Calculated properties

When AlMg₂TlTe₄ (I-42m) is calculated with HSE06, the theoretical minimum direct band gap is 2.30 eV and the theoretical band gap including spin-orbit coupling is 1.58 eV.

We ran HSE06+D3 on W3O8(SO4) (P21) and found that its theoretical minimum direct band gap is 2.87 eV, its theoretical band gap including spin-orbit coupling is 2.84 eV, its crystal density is 6.07 g/cc and its energy relative to competing phases is 58 meV/atom.

We ran HSE06 on SnAuLa (F-43m) and found that its theoretical minimum direct band gap is 0.84 eV and its theoretical band gap including spin-orbit coupling is 0.16 eV.

We ran HSE06 on NaOH·H₂O (Pbca) and found that its theoretical minimum direct band gap is 6.27 eV.

We ran HSE06 on ordered K₀.₂₅Na₀.₇₅BaB₆Se (C2) and found that its theoretical minimum direct band gap is 0.98 eV.

When magnesium aluminium oxide spinel is calculated with HSE06, the theoretical minimum direct band gap is 7.22 eV, the crystal density is 3.59 g/cc and the energy relative to competing phases is -47 meV/atom. In the lab, it shows a density of 3.58 g/cm³ (293 K).

We ran r2SCANh on AlBi₃O₆ (Cc) and found that its theoretical minimum direct band gap is 4.04 eV and its crystal density is 8.04 g/cc.

We ran HSE06 on Sn₂O₃ (ditin trioxide) (R-3) and found that its theoretical minimum direct band gap is 3.54 eV, its theoretical band gap including spin-orbit coupling is 3.52 eV, its crystal density is 5.03 g/cc and its energy relative to competing phases is 47 meV/atom.

When GaBe₂Hg₂CuTe₆ (C2) is calculated with HSE06, the theoretical minimum direct band gap is 1.54 eV.

We ran r2SCAN+rVV10 on Si₄CS₆ (F-43m) and found that its theoretical minimum direct band gap is 1.67 eV.

We ran r2SCAN on antiperovskite PbSr₃O and found that its theoretical minimum direct band gap is 0.06 eV.

When Sr12Ga4Al10O32Te (I-4) is calculated with HSE06, the theoretical minimum direct band gap is 2.37 eV and the theoretical band gap including spin-orbit coupling is 2.17 eV.